DFT results

We ran r2SCAN on Co2SiO4 (space group Fd-3m) and found that its calculated min. direct gap is 1.00 eV.

When Au3KGe (space group No. 129) is calculated with r2SCAN, the mean atomic volume is 22.8 Å³/atom.

We ran r2SCAN+rVV10 on the (11-21) surface of Ta2Cr3Si (space group P63/mmc) (no spin) and found that its surface energy γ is 3.73 J/m2.

When Ca2Ti3O8 (space group C2/m) (temperature: 300) is calculated with Boltzmann equation in PET-MAD, on a structure that the potential relaxed and DFT didn't, the average κL at 300 K (MLIP, BTE) is 3.47 W m-1 K-1, the BTE-calculated κ_latt in the direction of easiest heat flow at 300 K (ML interatomic potential) is 3.93 W m-1 K-1, the lowest principal lattice thermal conductivity (LTC) at 300 K from a phonon BTE calculation with a machine learning potential (MLP) is 2.74 W m-1 K-1, the highest-to-lowest directional ratio of lattice thermal conductivity κl at 300 K obtained by solving the BTE with a machine learning potential (MLP) is 1.43, the isotopically pure mean κL at 300 K (MLIP, BTE) is 3.48 W m-1 K-1 and the mean frequency-normalised phonon linewidth at 300 K from MLIP-based Boltzmann transport is 6.30 %.